Calculated properties

gaseous Zn(allyl)Me, name: (allyl)(methyl)zinc | binary-encounter-Bethe (BEB) theory on Hartree-Fock orbitals with an ωB97M-V threshold (remark: not checked against measurements) | total electron-impact ionization cross section Q_ion(10 eV) 0.359 Å² | total electron-impact ionization cross section Q_ion(12 eV) 0.925 Å² | total electron-impact ionization cross section Q_ion(15 eV) 2.26 Å² | total electron-impact ionization cross section Q_ion(20 eV) 5.13 Å² | total electron-impact ionization cross section Q_ion(30 eV) 9.27 Å² | total electron-impact ionization cross section Q_ion(50 eV) 12.7 Å²
conversion of adsorbed CH3C to adsorbed CH3 plus an adsorbed C atom on the (131) surface of C54-type TiSi2 (Si/Ti-terminated, a < b < c) | harmonic transition-state theory on RPBE//rev-vdW-DF2 (remark: the surface itself rearranges) | 200 °C forward rate constant, log10(k/s⁻¹) -1.9 | 300 °C forward rate constant, log10(k/s⁻¹) 0.8 | 400 °C forward rate constant, log10(k/s⁻¹) 2.8 | log10 of the reverse rate constant in s⁻¹ at 300 °C, per site at unit coverages 5.8
an isolated pair of neutral F and Si atoms, lowest electronic state found, relative to the separate atoms | scalar-relativistic r2SCAN (remark: not checked against measurements) | pair potential V(r) at r = 0.8 Å 73.64 eV | pair potential V(r) at r = 0.9 Å 38.36 eV | pair potential V(r) at r = 1 Å 18.04 eV | pair potential V(r) at r = 1.1 Å 6.525 eV | pair potential V(r) at r = 1.2 Å 0.109 eV | pair potential V(r) at r = 1.3 Å -3.359 eV
H/Si(001)-(2×1), H-covered everywhere but the reaction site, reaction SiHCl3(g) → SiHCl2* + Cl* (dissociative adsorption; SiHCl2 goes to the Ge atom and Cl to the Si atom) at the two atoms of one dimer (bare Si and bare Ge), surface supercell of 2.36 nm² | r2SCAN+rVV10 (remark: this method missed its lab check on barriers) | transition-state energy relative to the adsorbed state 0.23 eV | transition state energy with respect to the isolated reactants -0.17 eV | activation energy for the back reaction 2.02 eV | energetic span of the reaction path (largest rise from any state to a later one) 0.23 eV
monoclinic hafnium oxide (P21/c, #14), C_O-N_O complex, charge +3, at a 3-fold site of O, C1 symmetry, local vibrational mode: the only one, mainly a stretch of N-C | r²SCAN (remark: its lab check passed, but had no case like this) | harmonic wavenumber shift Δν for ¹⁵N-for-¹⁴N substitution at the defect's nitrogen atom -31.4 cm⁻¹ | harmonic vibrational frequency shift on substituting ¹³C for the defect's ¹²C -44.0 cm⁻¹
amorphous In-Ga-Zn oxide (In:Ga:Zn = 3:2:1), O atom (bonded to 2 In and 1 Zn; 3.83 Å from the defect) at interstitial H (charge +1; as a hydroxyl; nearest metals Ga at 2.4 Å, Zn at 2.5 Å, Ga at 3.1 Å, In at 3.2 Å and Zn at 3.7 Å) | HSE06 on r2SCAN geometries (remark: such values missed their lab check; a learned potential made the glass) | NQCC C_Q for ¹⁷O 6.36 MHz
Pb-doped monoclinic ZrO2 (P21/c) with Pb on 3.12% of cation sites and charge-compensating vacancies on 1.56% of O sites, stress-free, Zr31PbO63 SQS supercell, one configuration | LDA (remark: not checked against measurements) | total energy relative to the ferroelectric orthorhombic phase (Pca21) -25.8 meV per formula unit
α-quartz SiO2 (P3221), interstitial Pt, net spin 0 μB at charge 0 and 1 μB at charge -1 | HISS (remark: one charge is never the lowest (negative U); one vibration describes it poorly; from an extrapolated curve; such barriers missed their lab check, and real ones can be far lower) | ΔE_b for electron capture, q = 0 (classical, from potential energy curves along the configuration coordinate) 0.06 eV | non-radiative electron-capture barrier by Marcus theory, starting from charge state 0 0.03 eV
organosilicate glass (SiCOH) with two methyl groups to three Si (modelled as Si27C18O45H54), one CH4 molecule | rev-vdW-DF2 on r2SCAN+rVV10 geometries (remark: not checked against measurements; the glass is a bond-switching model; in some cells the gas only turns or shifts at the saddle, or one of the path's saddles is unconfirmed, so the barrier may be too low, or a lower path may be missing, or the top is approximate, as no saddle converged, or what the saddle joins is unconfirmed, or the barrier is only a lower bound for its path) | median permeation barrier over 5 cells (highest point on the lowest-barrier path through the glass, relative to the free gas) 0.23 eV | diffusion energy barrier ΔE_diff (top of the easiest pathway through the glass, with the lowest-energy site as zero), median value for 5 cells 0.44 eV
clean Cu(111), trichloro(cyclopentadienyl)hafnium adsorbed on a full inhibitor layer of butanethiol (bound by BuSH → C4H9S* + ½ H2; 6.1 per nm²), 10 Pa gas pressure, 1.48 nm² cell | transition-state theory on optB88-vdW//r2SCAN+rVV10 (remark: not checked against measurements; with estimated vibrations) | log10 θ_eq of the intact molecule at 250 °C, neglecting reactions -9.6
clean Mo(110), surface Mo atom (bonded to H and 10 Mo; level with the adsorbate-free surface's top heavy atom; one of 2 alike) beside reacted Mo(C6H6)2 (split into C12H11Mo (on Mo) and H (on Mo)), areal coverage of 0.89 per square nanometer | r2SCAN ΔSCF on r2SCAN+rVV10 geometries (remark: its lab check passed, but had no case like this; other products may be lower) | E_B(Mo 3d5/2) (E_F = 0, calibrated to one experimental line) 227.72 eV | ΔE_B(Mo 3d5/2) relative to the substrate line -0.18 eV | initial-state contribution to the substrate-referenced molybdenum 3d5/2 binding-energy shift -0.10 eV | Mo 3d5/2 final-state shift vs. the substrate line -0.08 eV
silicon carbide (P63mc, #186), 4H, (11-20)[0001] shear, all other stress components relaxed | PBEsol (remark: past the first instability in r2SCAN) | shear component of the Cauchy stress at an imposed shear strain of 35% 37.9 GPa
isolated neutral As–Xe atom pair, lowest-energy electronic solution found, vs. two non-interacting atoms | scalar-relativistic LDA (remark: not checked against measurements) | pair potential V(r) at r = 1.3 Å 65.80 eV | pair potential V(r) at r = 1.4 Å 45.26 eV | pair potential V(r) at r = 1.5 Å 31.01 eV | pair potential V(r) at r = 1.6 Å 21.14 eV | pair potential V(r) at r = 1.8 Å 9.646 eV | pair potential V(r) at r = 2 Å 4.318 eV
gas-phase dissociative ionization e⁻ + GeMe3(acac) → GeMe3⁺ + acac + 2 e⁻, acac: acetylacetonato | ωB97M-V//ωB97X-D3(BJ) (remark: not checked against measurements) | E_th (thermochemical, 0 K) 9.60 eV
cyclo[CH2CH2CH2CH2CH2]* → cyclo[CH2CH2CH2CH2CH]* + H* on Al-terminated θ-CuAl2(001) | r2SCAN+rVV10//rev-vdW-DF2 (remark: not checked against measurements) | ΔE_r (each adsorbed species calculated separately) 0.35 eV
vacuum-separated Hf0.5Zr0.5O2 (101) slab containing 8 cation planes and constructed from the non-centrosymmetric orthorhombic structure (space group Pca2_1), polar axis c, Hf and Zr in alternate planes, with 1 × (O replaced by N on the positive face and O replaced by F on the negative face) per 37 Å² cell | HSE06 on r2SCAN+rVV10 geometries (remark: not checked against measurements) | surface energy per unit area (mean of both faces, relative to the crystal and free HF and NH3 and H2O at 0 K) 1.72 J m⁻² | energy relative to the bulk monoclinic (P21/c) phase and free HF and NH3 and H2O at 0 K 559.4 meV per cation | total energy of the corresponding bulk phase relative to the bulk m-phase (P21/c) 66.5 meV per cation | energy change from the bare film (per pair of charges put on the faces, taking up HF and NH3 and giving off H2O, negative if favorable) -0.364 eV | vacuum level (VL) offset of the +P face with respect to the −P face -0.60 eV | shift in bulk-based ionization potential from the bare-slab value (averaged over both surfaces) 0.47 eV
a Si vacancy near the interface of Si4O5N2 on Si(001), 5.0 Å into the Si from interface 2, at a site bonded to 4 Si | HSE06 (remark: one site in one model; the defect moves or rebonds away from this site) | total spin magnetic moment (q = -1) 1 μB | minimum silicon–silicon separation across the vacancy in the -1 charge state 2.34 Å | maximum on-site spin moment from Hirshfeld partitioning, on Si, charge state -1 0.23 μB
BN (F-43m), Ti on B's site, charge +1, no free-carrier scattering, 1e20 defects/cm³ | HSE06 (partly with r2SCAN force constants) + T-matrix and Boltzmann transport (remark: the same calculation in r2SCAN missed its lab check on dopants that give free carriers; the defect's scattering is probably a little low; from a small supercell, whose images affect the defect strongly) | mode-averaged phonon-defect scattering rate at 3 THz with only the interatomic force constants (IFCs) perturbed 0.59 ns⁻¹ | mode-averaged phonon-defect scattering rate at 4 THz with only the interatomic force constants (IFCs) perturbed 2.1 ns⁻¹ | mode-averaged phonon-defect scattering rate at 6 THz with only the interatomic force constants (IFCs) perturbed 15 ns⁻¹ | mode-averaged phonon-defect scattering rate at 8 THz with only the interatomic force constants (IFCs) perturbed 100 ns⁻¹ | mode-averaged phonon-defect scattering rate at 12 THz with only the interatomic force constants (IFCs) perturbed 240 ns⁻¹ | mode-averaged phonon-defect scattering rate at 16 THz with only the interatomic force constants (IFCs) perturbed 130 ns⁻¹
ScCu4Sn (F-43m, #216), at the r2SCAN equilibrium geometry | LAK (remark: the lattice has imaginary phonons at 295 K in one or more functionals) | average carrier speed at the Fermi level 4.11 ×10⁵ m/s
glassy Ga2O3, Ga atom (bonded to 5 O; 3.43 Å from the defect) at interstitial H (charge +1; as a hydroxyl; nearest metals Ga at 2.4 Å, Ga at 2.6 Å, Ga at 2.6 Å, Ga at 3.1 Å and Ga at 3.4 Å) | HSE06 on r2SCAN geometries (remark: such values missed their lab check; a learned potential made the glass; includes a lasting rearrangement of the glass) | quadrupole interaction constant C_Q of the ⁷¹Ga nucleus -14.0 MHz
capacitor stack at 0 V (film: wurtzite AlN (0001), both electrodes: B-terminated ZrB2 (0001)), ferroelectric: 8 cation layers, single domain, electrodes: AlB2-type ZrB2 strained to the ferroelectric, interfaces: abrupt | TASK on r2SCAN+rVV10 geometries (remark: the same calculation in HSE06 missed its lab check) | electron Schottky barrier height with polarization pointing away from the interface 2.85 eV | Schottky barrier for electrons Φ_Bn (P toward the contact) 4.40 eV | hole Schottky barrier height with polarization pointing away from the interface 3.20 eV | p-type SBH (polarization into the interface) 1.66 eV
CH3C(CH2)(CH3)N* → CH3C(CH2)CH3* + N* on the Mo/Si-terminated (110) surface of tetragonal MoSi2 | rev-vdW-DF2 (remark: not checked against measurements) | ΔE_r (each adsorbed species calculated separately) -0.34 eV
a-MoO3 with 4.1 OH/nm² (Mo native oxide model), acetylacetone (enol) adsorbed, 10 Pa gas pressure, 1.46 nm² cell | transition-state theory on rev-vdW-DF2//r2SCAN+rVV10 (remark: not checked against measurements; a structure isn't fully relaxed; one patch of a glass that a learned potential made) | log10 θ_eq of the intact molecule at 250 °C, neglecting reactions -7.1
scandium digermanide (Cmcm, #63) | RPBE | lattice parameter a 3.9515 Å | b-axis lattice constant 15.087 Å | cell parameter along the c axis 3.8572 Å
bare zinc-blende ZnS(110), surface Zn atom (bonded to 3 S; 0.5 Å below the surface's top heavy atom; one of 6 alike) | PBEsol ΔSCF on r2SCAN+rVV10 geometries (remark: its lab check passed, but had no case like this; its calibration, in a metal, may not carry over) | Zn 2p3/2 core-electron binding energy (CEBE) relative to vacuum after calibration to a single measured line 1027.54 eV
amorphous In-Ga mixed oxide with a molar In-to-Ga ratio of 1:1, 36 In atoms, sample 3, generated by quenching, no defect introduced | r²SCAN (remark: not checked against measurements; a learned potential made the glass) | initial-state contribution to the indium 1s binding-energy shift, averaged over the 15 atoms bonded to 5 O and referenced to the average of all indium atoms 0.13 eV | initial-state contribution to the indium 1s binding-energy shift, averaged over the 21 atoms bonded to 6 O and referenced to the average of all indium atoms -0.09 eV
amorphous SiC:H dielectric whose H atomic fraction is 42% (represented by Si40C44H60), reaction Si-CH3 + HF → Si-F + CH4 of one molecule with one Si-CH3 bond, at one 1.86 Å bond picked as typical, with the attacked Si bonded to 4 C, and the leaving C to 3 H and 1 Si at angles of 107°, 113° and 114° to the bond, before the molecule comes | r2SCAN+rVV10 (remark: the glass is a bond-switching model) | atoms-in-molecules (AIM) charge on the Si undergoing attack 2.75 e | AIM charge on the departing carbon atom -0.76 e
cleavage of the SF3–Br bond in gas-phase SF3Br | CCSD(T)//ωB97X-D3(BJ) (remark: not checked against measurements) | BDE at 0 K 1.79 eV
α-AlF3(01-12) plus one AlF3 unit, ligand transfer F* + BCl3 → Cl* + BFCl2, which hands Cl to the added Al atom (originally bonded to 5 F; already with 2 Cl in place of as many F), cell area 1.92 nm² | ωB97M-V//r2SCAN+rVV10 (remark: not checked against measurements; other bonds change too) | reaction energy before product desorption, relative to the separated reactants -0.02 eV
gaseous Ti(iPr)Cl3, name: trichloro(isopropyl)titanium | ωB97M-V without VV10//ωB97X-D3(BJ) (remark: not checked against measurements) | isotropic static electronic polarizability 17.6 Å³
SiHCl3 adsorbed on Ru(0001), with a quarter layer of O in hcp hollows (2×2), coverage 0.99 per nm², reacted: split into SiCl2 (on O and Ru), H (on Ru) and Cl (on Ru), 1 Si-H and 1 Si-Cl bonds opened | rev-vdW-DF2 | shortest bond length between an Si atom of the adsorbate and an Ru atom of the surface 2.39 Å
clean W(110), tetrakis(dimethylamido)zirconium adsorbed on a full inhibitor layer of aniline (bound by aniline → C6H6N* + ½ H2; 2.0 per nm²), supercell area of 1.48 nm² | rev-vdW-DF2//r2SCAN+rVV10 (remark: not checked against measurements; its electronic state is in doubt) | ΔE_ads for the molecularly adsorbed state (negative = stable) -0.86 eV